## monoclinic Hf₂TiO [Cc, no. 9]
r2SCAN meta-GGA results
average distance from the Ti site to its 2 nearest neighbors: 2.125 Å